compound	space group	functional	calculated energy band gap [eV]	measured
ordered In₀.₄Ga₀.₆As	C2	HSEsol	0.84	In0.4Ga0.6As (alloy, F-43m): band gap 0.9 eV (polycrystal, direct, n-type, extrapolated to 0 K, optical absorption)